First-principles data

Task: estimate the r2SCAN with HSE06 band edges result for Ti on Al's site in Al2(CN2)3 in R-3c.
Answer: zero-phonon line (ZPL) for hole capture at q = 0 2.27 eV, Franck-Condon shift dFC for capture of a hole by a center of charge 0 0.64 eV, mean phonon energy ħω for hole capture at q = 0 110 meV, lower bound on the electron–phonon coupling strength (Huang–Rhys S) for hole capture at defect charge 0 5.8, classical barrier height Eb for nonradiative h⁺ capture at q = 0 1.04 eV and emission peak energy for radiative hole capture in charge state 0 1.63 eV

Task: estimate the r2SCAN+rVV10 with HSE06 band edges result for a vacant P site (VP) in BaCaMgSbP in Cmc2_1 (in the growth that favours it most).
Answer: defect formation energy E^f for a mid-gap Fermi level 0.84 eV